Computed values

Q: What does DFT (r2SCAN) give for Rb2NaEuF6 (space group I4/m)?
A: The electrons per atom (filled shells, F 2p) is 5.7 and the band centre from the valence band top (filled shells, F 2p) is -2.68 eV.

Task: estimate the DFT (r2SCAN) result for ordered BaMg0.5Zn1.5Ag2 (space group No. 115).
Answer: electrons per atom (filled shells, Ba 5p) 6.0, band centre from the Fermi level (filled shells, Ba 5p) -13.97 eV, electrons per atom (filled shells, Ag 4d) 9.9, band centre from the Fermi level (filled shells, Ag 4d) -5.12 eV, electrons per atom (filled shells, Zn 3d) 10 and band centre from the Fermi level (filled shells, Zn 3d) -7.44 eV

Q: What does DFT (r2SCAN) give for ordered Sr0.25Ca0.75S (space group No. 123)?
A: The electrons per atom (filled shells, S 3p) is 5.5 and the band centre from the valence band top (filled shells, S 3p) is -1.32 eV.

Q: What does DFT (r2SCAN) give for Ba4Rh3C5 (space group C2/m)?
A: The electrons per atom (filled shells, Ba 5p) is 6.0, the band centre from the Fermi level (filled shells, Ba 5p) is -13.86 eV, the electrons per atom (filled shells, Rh 4d) is 8.4, the band centre from the Fermi level (filled shells, Rh 4d) is -2.25 eV, the electrons per atom (filled shells, C 2p) is 3.4 and the band centre from the Fermi level (filled shells, C 2p) is -4.46 eV.

Q: What does r²SCAN+rVV10 give for C14H8N2 (space group No. 14)?
A: The electrons per atom (filled shells, C 2p) is 2.7, the band centre from the valence band top (filled shells, C 2p) is -5.24 eV, the electrons per atom (filled shells, H 1s) is 0.7, the band centre from the valence band top (filled shells, H 1s) is -6.22 eV, the electrons per atom (filled shells, N 2p) is 3.6 and the band centre from the valence band top (filled shells, N 2p) is -3.73 eV.

Task: estimate the DFT (r2SCAN) result for TiCuSn4 (space group No. 124).
Answer: electrons per atom (filled shells, Ti 3d) 3.0, band centre from the Fermi level (filled shells, Ti 3d) -1.49 eV, electrons per atom (filled shells, Cu 3d) 9.7, band centre from the Fermi level (filled shells, Cu 3d) -3.50 eV, electrons per atom (filled shells, Sn 5s) 1.6 and band centre from the Fermi level (filled shells, Sn 5s) -6.99 eV

Q: What does r²SCAN+rVV10 give for TiW2Se2S4 (space group P3m1)?
A: The electrons per atom (filled shells, Ti 3d) is 2.8, the band centre from the Fermi level (filled shells, Ti 3d) is -2.55 eV, the electrons per atom (filled shells, W 5d) is 4.9, the band centre from the Fermi level (filled shells, W 5d) is -3.88 eV, the electrons per atom (filled shells, Se 4p) is 4.4 and the band centre from the Fermi level (filled shells, Se 4p) is -2.91 eV.

Q: What does r²SCAN+U give for BiMnRuO6 (space group No. 102)?
A: The electrons per atom (filled shells, Ru 4d) is 5.7, the band centre from the Fermi level (filled shells, Ru 4d) is -4.30 eV, the electrons per atom (filled shells, O 2p) is 4.9 and the band centre from the Fermi level (filled shells, O 2p) is -4.12 eV.